DFT results

We ran HSE06 on r2SCAN geometries on aluminum-doped ZnSe (F-43m) with a dopant concentration of 6.9×10²⁰ atoms/cm³ (3.12% of the zinc replaced) (periodic array of neutral dopants, at the undoped r2SCAN lattice, no spin-orbit coupling) (remark: not checked against measurements) and found that its free-electron count per dopant is 1 and its theoretical band gap Eg of the undoped host is 2.381 eV.

When BP:Te (F-43m, [Te] = 2.7×10²¹ cm⁻³, 6.25% of the P sublattice) (periodic array of neutral dopants, at the undoped r2SCAN lattice, no spin-orbit coupling) is calculated with r2SCAN (remark: not checked against measurements), the free-electron count per dopant is 1.

We ran r2SCAN on aluminum-doped cubic ZnS (space group F-43m), 1.56% Zn-site substitution, 4.0×10²⁰ cm⁻³ (periodic array of neutral dopants, at the undoped r2SCAN lattice, no spin-orbit coupling) (remark: not checked against measurements) and found that its free-electron count per dopant is 1.

We ran TASK on r2SCAN geometries on selenium-doped InSb (F-43m) with a dopant concentration of 9.0×10²⁰ atoms/cm³ (6.25% of the antimony replaced) (periodic array of neutral dopants, at the undoped r2SCAN+rVV10 lattice, no spin-orbit coupling) (remark: not checked against measurements) and found that its free-electron count per dopant is 1.

When GaSb (F-43m) with Te on 6.25% of the Sb sites (1.1×10²¹ cm⁻³) (periodic array of neutral dopants, at the undoped r2SCAN+rVV10 lattice, no spin-orbit coupling) is calculated with TASK on r2SCAN geometries (remark: not checked against measurements), the free-electron count per dopant is 1.

We ran TASK on r2SCAN geometries on aluminum-doped ZnSe (F-43m) with a dopant concentration of 3.4×10²⁰ atoms/cm³ (1.56% of the zinc replaced) (periodic array of neutral dopants, at the undoped r2SCAN lattice, no spin-orbit coupling) (remark: not checked against measurements) and found that its free-electron count per dopant is 1.

When chlorine-doped CdTe (F-43m) with a dopant concentration of 4.5×10²⁰ atoms/cm³ (3.12% of the tellurium replaced) (periodic array of neutral dopants, at the undoped r2SCAN+rVV10 lattice, no spin-orbit coupling) is calculated with TASK on r2SCAN geometries (remark: not checked against measurements), the free-electron count per dopant is 1.

We ran HSE06 on r2SCAN geometries on InGaZnO₄ (R3m) containing 1.4×10²¹ cm⁻³ of Te_In defects (11.1% of In sites) (crystal with Ga and Zn in separate layers, periodic array of neutral dopants, at the undoped r2SCAN lattice, site symmetry m, no spin-orbit coupling) (remark: not checked against measurements; another form is close in energy, and other methods may prefer it; one dopant per cell can't show mixed charge states) and found that its free-electron count per dopant is 1.

When BAs:S (F-43m, [S] = 1.1×10²¹ cm⁻³, 3.12% of the As sublattice) (periodic array of neutral dopants, at the undoped r2SCAN lattice, no spin-orbit coupling) is calculated with HSE06 on r2SCAN geometries (remark: not checked against measurements), the free-electron count per dopant is 1 and the theoretical band gap Eg of the undoped host is 1.820 eV.

We ran TASK on r2SCAN geometries on InSb (F-43m) with Sn on 1.56% of the In sites (2.3×10²⁰ cm⁻³) (periodic array of neutral dopants, at the undoped r2SCAN+rVV10 lattice, no spin-orbit coupling) (remark: not checked against measurements) and found that its free-electron count per dopant is 1.